{"formula": "rutile GeO₂", "sg": "P4₂/mnm", "case": "Mo substituting for Ge", "xc": "r2SCAN with HSE06 band edges", "zero-phonon line energy E_ZPL for capture of an electron by the defect with charge +2 [eV]": 2.73, "Franck–Condon relaxation energy on electron trapping by the +2 charge state [eV]": 0.74, "avg. phonon energy (e⁻ capture at q = +2) [meV]": 84, "lower bound on the HR factor for electron capture at charge +2": 8.8, "classical barrier height E_b for radiationless electron capture at defect charge +2 [eV]": 1.34, "emission FWHM at 300 K for electron capture in charge state +2 [eV]": 0.61}
{"formula": "α-Si3N4", "sg": "P31c", "case": "vanadium (V, which isn't a vacancy) on Si's site, on the 6c site with 4 N neighbours at a mean 1.74 Å", "xc": "r2SCAN with HSE06 band edges", "remark": "this method missed its lab check on levels", "E_ZPL (hole capture, initial charge -1) [eV]": 3.07, "reorganization energy for hole capture by the q = -1 defect [eV]": 0.72, "average phonon energy for hole capture in charge state -1 [meV]": 103, "lower-bound estimate of the Huang–Rhys parameter S for hole trapping in charge state -1": 7.0, "classical energy barrier for hole capture by multiphonon emission at charge -1 [eV]": 1.90, "spectral width of the emission at T = 300 K (h⁺ capture, initial q = -1) [eV]": 0.66}